First-principles data

Task: estimate the r2SCAN meta-GGA result for Ti12SnSb3 (space group Pmmm).
Answer: magnetic moment 0.68 μ_B/atom

Task: estimate the r2SCAN meta-GGA result for magnesium gold fluoride (MgAuF6) (space group C2/c).
Answer: magnetic moment 0.00 μ_B/atom